Simulation summary

lanthanum stannate pyrochlore, Fe at the Sn position (Fe_Sn), 1 in 8 by evGW@r2SCAN => calculated widest gap near the Fermi level 2.877 eV, calculated gap between filled and empty levels 2.877 eV [measured: undoped La2Sn2O7 (pyrochlore, Fd-3m): band gap = 4.5 eV]
rhombohedral Mg2YBiO6 in #146 by HISS (remark: doubtful) => calculated widest gap near the Fermi level 4.155 eV
rhombohedral ordered Cs0.5Na0.5PbBr3 in #146, neutral Li interstitial (Li_i), 30-atom cell by r2SCAN+D3(BJ) => calculated widest gap near the Fermi level 1.974 eV, calculated gap between filled and empty levels 1.125 eV
LaScTl2Se4 in P2/m by PBEsol => calculated widest gap near the Fermi level 0.646 eV, calculated gap between filled and empty levels 0.646 eV
orthorhombic Cu2CdSnS2Se2 in #42, Pb at the Sn position (Pb_Sn), 1 in 4 by PBEsol => calculated widest gap near the Fermi level 0.286 eV, calculated gap between filled and empty levels 0.000 eV
monoclinic ZnWO4 (zinc tungsten oxide) in #13, Au at the Zn position (Au_Zn), 1 in 4 by GAM => calculated widest gap near the Fermi level 1.182 eV, calculated gap between filled and empty levels 0.000 eV
trigonal MgPb2S2Se in #156, Sb at the Se position (Sb_Se), 1 in 4 by r2SCAN => calculated widest gap near the Fermi level 0.672 eV, calculated gap between filled and empty levels 0.000 eV
monoclinic K2NaGaI4 in #10, Se at the I position (Se_I) (next to 2 Ga, 3 K and 1 Na), 6.25% Se by ωB97X (remark: doubtful: the cell's symmetry or starting geometry may have kept it from a lower structure) => calculated widest gap near the Fermi level 4.498 eV, calculated gap between filled and empty levels 4.498 eV, largest spin moment on one atom 0.247 μB